| crystal | system | functional | remark | net areal density of Al atoms added per cycle at 300 °C [atoms/nm²] | net areal density of Ni atoms added per cycle at 300 °C [atoms/nm²] |
|---|---|---|---|---|---|
| thermal ALD recipe for Ni₂Al₃ that doses nickel 2,4-pentanedionate (Ni(acac)2), Al(CH₃)₂Cl and H₂ in that order onto the Al-terminated Ni₂Al₃(10-11) substrate | doses: 10 Pa for 2 s then 100 Pa for 10 s then 100 Pa for 10 s, with 5 s purges, acac: acetylacetonate | a mean-field microkinetic model on rev-vdW-DF2 (worse than guessing on published processes) | this model missed its lab check; the precursor already loosens a ligand as it lands; the model has no sink for the precursor's carbon, so any that stays limits growth; saturation is unsure, as dense layers rebuild the surface; no growth of Ni2Al3, with solid Al2O3 favoured; that may be false, as this functional puts deposition too far uphill | 0.70 | 0.00 |